hydrogen interstitial in a-SnO₂ was studied in HISS (remark: a learned potential made the glass; leaves out levels buried in the valence band), where its standard deviation over sites of the filled Kohn-Sham level of H (charge -1) equals 0.37 eV. Within HISS, H at an interstitial site in amorphous In-Al oxide (In:Al = 2:1 at. ratio) (remark: a learned potential made the glass; leaves out levels buried in the valence band) is found to have a standard deviation over sites of the filled Kohn-Sham level of H (charge -1) of 0.23 eV.